DFT results

1. CaGaIO6 (P-31c): DFT (r2SCAN) field gradient Vzz (O) 13.6 ×10²¹ V/m², field gradient's asymmetry (O) 0.49, quadrupole coupling size (O) 8.39 MHz, highest NQR line (O) 2.41 MHz
2. BaCu2Al2 (I4/mmm): DFT (r2SCAN) states at the Fermi level 0.49 per eV per atom
3. ScTe5 (Cmcm): r2SCAN+rVV10 permittivity at 633 nm (ε1) -2.3, permittivity at 633 nm (ε2) 7.6
4. C16H10Br2F4N6O2 (P-1): r2SCAN+rVV10 field gradient Vzz (O) -13.7 ×10²¹ V/m², field gradient's asymmetry (O) 0.47, quadrupole coupling size (O) 8.50 MHz, highest NQR line (O) 2.45 MHz, field gradient Vzz (Br) 85.5 ×10²¹ V/m², field gradient's asymmetry (Br) 0.10